crystal  space group  system  theory  remark  result
AgPO₃  R3m, #160  -  rev-vdW-DF2  -  formation energy -1.32 eV/atom
In4P3N  P-43m  -  GGA-PBE  doubtful  density of states within about 0.2 eV of the Fermi level 0.031 states/eV per atom
CrPtPdNi  Cmmm, #65  -  PET-OMat-S (machine-learned potential)  -  volume 13.4 Å³/atom
CaMn₂Sb₂  P-3m1, #164  -2.4% equibiaxial strain in (0001)  GGA-PBE  -  theoretical band gap 0.00 eV
CoNi₃O₄  P2/m, #10  +1.5% uniaxial deformation along [100]  PBE+U  -  net magnetic moment 0.12 μB/atom
InGa2As3  I-4m2  +1.6% biaxial strain in the (001) plane  GFN1-xTB (tight binding)  -  lowest optical phonon at the zone centre (negative if imaginary) 37.95 cm⁻¹
SnSi2S  Cm  at 1.5 GPa  DFT-LDA  -  volume 20.2 Å³/atom
Tl2SnSe3  P-1  -  PET-OMAD-S (machine-learned potential)  -  formation energy -0.34 eV/atom